Computed values

the calcium tin oxide Ca2SnO4 (space group No. 74) was studied in r²SCAN, where its highest infrared-active longitudinal optical mode frequency equals 679 cm⁻¹.
Within r²SCAN, the calcium tin oxide Ca6SnO8 (space group No. 225) is found to have a highest infrared-active longitudinal optical mode frequency of 583 cm⁻¹.
the strontium molybdenum oxide Sr4MoO6 (space group No. 15) was studied in r2SCAN+U and HSE06, where its highest infrared-active longitudinal optical mode frequency equals 593 cm⁻¹.
Within r²SCAN, Bi2GeO5 (space group No. 62) is found to have a highest infrared-active longitudinal optical mode frequency of 807 cm⁻¹.